We ran PBEsol on the band of the rock of SiH2 bonded to I and O (mixed with the twist of SiH2 bonded to I and O; skeletal bend at SiH2 bonded to I and O; one mode per cell) at the reacting site before the step O-SiH2I* + H2O → O-SiH2(OH)* + HI (earlier: SiH2I2 binds at O-H and loses I as HI) on (101) surface of α-cristobalite SiO$_2$ with 4.9 Q³ silanols/nm² (1.6 nm² supercell) (remark: not checked against measurements; rough, from few k-points) and found that its per-cell infrared absorption intensity summed over x and y in the surface plane is 19 km/mol.